Calculated properties

The initial uptake of (cyclopentadienyl)trimethoxohafnium after the inhibitor bis(dimethylamino)dimethylsilane (100 Pa; a full layer wherever it stays) on bare Cu(111) as against amorphous SiO2 with 4.1 × 10¹⁴ OH/cm² (p_precursor = 10 Pa) was studied in transition-state theory on optB88-vdW//r2SCAN+rVV10 (no better than guessing on published processes) (remark: r2SCAN+rVV10 missed its lab check on sticking probabilities; first steps on ideal surfaces, not a film's selectivity; one patch of a glass that a learned potential made; the limits are for a further step that takes 1 s or no time; the slab has a lower form; this approach missed its lab check on selectivity; uptake on SiO2 is rough), where its log10 uptake-rate ratio, Cu(111) over SiO2, at 150 °C (lower bound) equals 1.1, its log10 uptake-rate ratio, Cu(111) over SiO2, at 250 °C (lower bound) equals -1.0, its log10 uptake-rate ratio, Cu(111) over SiO2, at 350 °C (lower bound) equals -2.5, its maximum log10 ratio of uptake rates, Cu(111) over SiO2, at 150 °C (upper bound) equals 2.7, its maximum log10 ratio of uptake rates, Cu(111) over SiO2, at 250 °C (upper bound) equals 2.6 and its maximum log10 ratio of uptake rates, Cu(111) over SiO2, at 350 °C (upper bound) equals 2.5.
N_O in bixbyite In2O3 (Ia-3) (charge state +3, 2 unpaired electrons, off-center N) was studied in DFT (r2SCAN) (remark: rough, as an atom is too loosely held to be harmonic), where its radial force constant for the shortest N–O contact (counting O atoms neighbouring N or its unrelaxed site) equals 50.5 eV/Å², its radial force constant for the shortest N–In contact (counting In atoms neighbouring N or its unrelaxed site) equals 3.8 eV/Å², its longitudinal force constant between N and the 2nd nearest of the In atoms neighboring it or its starting site equals 0.6 eV/Å², its stretching constant k(N–In) for the 3rd nearest In among atoms neighboring N or its starting site equals 0.5 eV/Å² and its stretching constant k(N–In) for the 4th nearest In among atoms neighboring N or its starting site equals 0.1 eV/Å².
The reaction O-H* + HfCpCl3 → O-HfCl3* + CpH (HfCpCl3 = trichloro(cyclopentadienyl)hafnium) at a full inhibitor layer of (dimethylamino)trimethylsilane (bound by SiMe3(NMe2) + H* → SiC3H9* + C2H7N; 2.5 per nm²), less one molecule per cell, on a-HfO2 (6.7 OH/nm²) (10 Pa gas pressure, 1.19 nm² cell) was studied in transition-state theory on rev-vdW-DF2//r2SCAN+rVV10 (remark: not checked against measurements; one patch of a glass that a learned potential made; with estimated vibrations), where its common logarithm of the net per-site reaction rate in s⁻¹ at 150 °C, competition from other reactions ignored equals -3.0, its common logarithm of the net per-site reaction rate in s⁻¹ at 250 °C, competition from other reactions ignored equals -3.0 and its common logarithm of the net per-site reaction rate in s⁻¹ at 350 °C, competition from other reactions ignored equals -3.0.
Within DFT (r2SCAN), the Mo-doped (10-12)[1-210] symmetric tilt GB in hcp Ru (1 solute atom per 0.69 nm²) (remark: only its sign was checked against measurements) is found to have a change in Griffith work of interfacial separation per solute atom (Rice-Wang, negative if embrittling), solute at the energetically preferred site on either fracture surface of -0.10 eV and a work of separation with solute minus that without, per area (solute at the most stable site of either fracture surface) of -0.02 J/m².
Cr adatom on free-standing h-BN monolayer with one 90°-rotated bond (Stone-Wales defect) was studied in r2SCAN+rVV10 (remark: not checked against measurements; the atom heals the defect; a trap on the path costs more to leave; from below, a trap on the path costs more to leave; the highest hop lies on one face, not in the crossing), where its penetration barrier from above, relative to the landing site equals 0.48 eV and its through-layer migration barrier for an atom landing on the lower face, relative to its landing site equals 0.57 eV.
Within CCSD(T)//PBE0-D3(BJ), the gas-phase reaction GeMe3(NSi2H6) → GeMe3 + NSi2H6 (NSi2H6: disilylamido) (remark: not checked against measurements) is found to have a DH_298 (bond dissociation enthalpy) of 417.3 kJ/mol.
W_i in wurtzite GaN (P63mc) (total spin moment of 1 μB in the +1 charge state and 0 μB in the 0 charge state) was studied in DD-r2SCAN (remark: the same atoms are lower as another defect; such values missed their lab check), where its E_rel (q = +1, from the q = 0 geometry) equals 0.54 eV, its Huang–Rhys factor S for relaxation in charge state +1 from the geometry of charge state 0 equals 17, its ħΩ (charge +1, +1/0 configuration coordinate) equals 25 meV, its E_rel (q = 0, from the q = +1 geometry) equals 0.55 eV, its Huang–Rhys factor S for relaxation in charge state 0 from the geometry of charge state +1 equals 18 and its ħΩ (charge 0, +1/0 configuration coordinate) equals 25 meV.
the electron-induced breakup of a free SnOI2 molecule into structurally rearranged SnOI⁺, a neutral iodine atom and 2 outgoing electrons was studied in PBE0-D3(BJ)//ωB97X-D3(BJ) (remark: not checked against measurements), where its thermochemical reaction threshold ΔE(0 K) equals 9.49 eV.
Within r2SCAN on HSE06 geometries, B_Si–V_C in 4H-SiC (4H polytype, charge 0, spin 1/2, on the hexagonal site of C and the quasi-cubic site of Si, about Cs symmetry, nucleus: Si with 3 C at 1.88 to 1.93 Å, 3.11 Å from the atom with the most spin, mean of 2 alike) (remark: the isotropic part lacks core polarization) is found to have an A_iso(²⁹Si) of -60.3 MHz and a silicon-29 dipolar hyperfine coupling constant (A∥ − A_iso)/2 of -9.78 MHz.
Tricarbonyl(cycloheptatriene)molybdenum adsorbed on a full inhibitor layer of trimethoxy(propyl)silane (bound by Si(nPr)(OMe)3 → SiC5H13O2* + CH2O* + ½ H2; 2.0 per nm²) on clean Mo(110) (10 Pa gas pressure, 1.54 nm² cell) was studied in transition-state theory on rev-vdW-DF2//r2SCAN+rVV10 (remark: not checked against measurements; it binds more strongly between the inhibitors; with estimated vibrations), where its lg θ_eq for molecular adsorption at 250 °C, with no reactions considered equals -8.5.
An O atom (bonded to 1 In and 3 Zn; 2.68 Å from the defect) at interstitial H (charge -1; as H on metal; nearest metals Zn at 1.6 Å, Zn at 1.7 Å, Zn at 2.6 Å, Zn at 2.6 Å and Zn at 2.8 Å) in amorphous oxide of In and Zn in the atomic ratio 1:3 was studied in DFT (r2SCAN) (remark: such values missed their lab check; a learned potential made the glass; usually not the lowest form at this charge; includes a lasting rearrangement of the glass), where its ¹⁷O quadrupole coupling constant (C_Q) equals 2.59 MHz and its η_Q equals 0.86.
Within rev-vdW-DF2, CH2C(C)OH* dissociation to CHC(C)OH* + H* at the (211) surface of rhodium (remark: this method missed its lab check) is found to have an energy barrier for the surface reaction from the adsorbed initial state of 0.27 eV.